Calculations on an added O atom (bonded to 3 W at 2.03 to 2.08 Å; 1.3 Å outside the electrode's outer plane) at interstitial O (1.3 Å outside the electrode's outer plane) in a stack of W(110)/a-HfO$_2$/W(110) stack with 6.2 extra O atoms per nm² with PBEsol ΔSCF on r2SCAN geometries (remark: atoms' shifts narrowly missed their lab check; one small model of the interface; the stack has a lower, rebuilt form; includes a wider rearrangement of the stack; the shift's zero is unsure by a few tenths of an eV) yield an O 1s core-level shift (CLS) referenced to the average binding energy 3 to 5.5 Å from the metal in amorphous HfO$_2$ with the defect absent of -0.40 eV, an initial-state contribution to the O 1s core-level shift relative to the average line 3 to 5.5 Å from the metal in defect-free amorphous HfO$_2$ of 0.50 eV and a core-hole screening contribution to the O 1s binding energy shift, referenced to the average over sites 3–5.5 Å from the metal in defect-free a-HfO$_2$ of -0.90 eV.
Calculations on the band of the O-H stretch of weakly hydrogen-bonded OH bonded to Si and Sn (one mode per cell) at the reacting site after the step Sn-O-H* + HfCl4 → Sn-O-HfCl3* + HCl (earlier: SnCl4 binds at O-H and loses Cl as HCl, then H2O replaces the grafted group's Cl with OH, releasing HCl (three times)) on α-cristobalite SiO$_2$(101) with a single-silanol density of 4.9 nm⁻² (in-plane cell area of 1.6 nm²) with rev-vdW-DF2 (remark: not checked against measurements; the product may have lower forms) yield an infrared intensity I$_⊥$ (per cell, field perpendicular to the surface plane) of 1.5 km/mol.
Calculations on an O atom (bonded to 3 In and 1 Ga; 3.61 Å from the defect) at an O vacancy with one H 2.5 Å away (charge -1; as H on metal; the missing O was bonded to 4 In; the metals nearest to the vacant site are In at 1.9 Å, In at 2.0 Å, In at 2.5 Å, In at 2.7 Å and Ga at 3.6 Å) in amorphous InGaZnO4 of low density (5.53 g/cm³) with LAK on r2SCAN geometries (remark: such values missed their lab check; a learned potential made the glass; metals trap two of the electrons, and in HSE06 such forms are almost never as stable as charge +1; includes a lasting rearrangement of the glass) yield a NQCC C_Q for ¹⁷O of 2.79 MHz.
Calculations on a gallium dopant on a silicon site next to an oxygen dopant on a carbon site in 4H-silicon carbide (4H polytype, charge 0, spin 1/2, on the hexagonal site of Si and the quasi-cubic site of C, about C1 symmetry, nucleus: O with 2 Si at 1.76 Å and 1 Ga at 2.15 Å, part of the defect, 2.45 Å from the atom with the most spin) with r2SCAN on HSE06 geometries (remark: the sign means little, as η is near 1) yield a C$_Q$(¹⁷O) of -3.90 MHz.
With r2SCAN, we obtain for TiO2 (P42/mnm) (rutile-type structure, in shear on (010) along [001], other stresses relaxed) a volumetric strain at a shear strain of 1.4% of 0.0 %.
With rev-vdW-DF2, we obtain for the decomposition of adsorbed Si(CH$_3$)$_2$(OC(CH$_3$)(CHC(CH$_3$)(O))) to adsorbed acetylacetonate and adsorbed Si(CH$_3$)$_2$ on Cu(111) (acac: acetylacetonate) (remark: this method missed its lab check; no saddle was found on the path) a ΔE$_{max}$ of the proposed path vs. adsorbed reactant of 0.83 eV.
With PBEsol on rescaled r2SCAN geometries (VASP), we obtain for Si substituting for Ag at the (111) coherent twin boundary in silver (Fm$\bar{3}$m, #225) (remark: not checked against measurements) a segregation energy at the site closest to the fault plane (negative = bound) of -0.037 eV.
Calculations on (0001)-oriented wurtzite AlN between short-circuited oxygen-terminated RuO$_2$(101) electrodes (8 cation planes thick, rutile RuO2 strained to fit the film, single domain, polarized from bottom to top, with one N vacancy in the outermost layer at the bottom interface, one per 50 Å², neutral cell, planes counted from the interface that the polarization points away from) with r2SCAN+rVV10 (remark: not checked against measurements; an electrode reconstructed; the defect may be spread over several sites) yield a defect-induced Δ(E$_{band}$ − E$_F$) in cation plane 1 of -0.05 eV, a defect-induced Δ(E$_{band}$ − E$_F$) in cation plane 2 of -0.15 eV, a defect-induced Δ(E$_{band}$ − E$_F$) in cation plane 3 of -0.15 eV, a defect-induced Δ(E$_{band}$ − E$_F$) in cation plane 4 of -0.13 eV, a defect-induced Δ(E$_{band}$ − E$_F$) in cation plane 5 of -0.10 eV and a defect-induced Δ(E$_{band}$ − E$_F$) in cation plane 6 of -0.07 eV.